Computed values

With r2SCAN ΔSCF on HSE06 geometries, we obtain for the mean line of the regular O atoms inside the amorphous SiO2 in a stack of amorphous SiO2 on amorphous InGaZnO4 (remark: one small model of the interface; includes this model's interface dipole) an O 1s binding energy shift relative to the average inside the amorphous InGaZnO4 of 1.64 eV.